Calculated properties

According to a mean-field microkinetic model on RPBE//rev-vdW-DF2 (worse than guessing on published processes), thermal ALD of NbSi2 on Si-terminated NbSi2(10-12) from NbF5, then SiHCl3, then H2 (doses: 10 Pa for 2 s then 100 Pa for 10 s then 100 Pa for 10 s, with 5 s purges) (remark: this model missed its lab check; some by-products' volatility is assumed; saturation is unsure, as dense layers rebuild the surface; no growth of NbSi2; that may be false, as this functional puts deposition too far uphill; not yet steady) has a net Nb growth per cycle at 300 °C of 0.00 atoms/nm², a net Si growth per cycle at 300 °C of 0.0065 atoms/nm², a net Nb growth per cycle at 400 °C of 0.00 atoms/nm² and a net Si growth per cycle at 400 °C of 0.00 atoms/nm².